HSE06+D3 run on Sn3SiS4Se4 (space group P2/m), +0.75% biaxial strain in the (100) plane finished: volume = 24.4 Å³/atom